Calculated properties

PBE run on cubic Pd20Mn3P6 (space group Fm-3m) finished: largest single-site spin moment (m_max) = 4.270 Bohr magnetons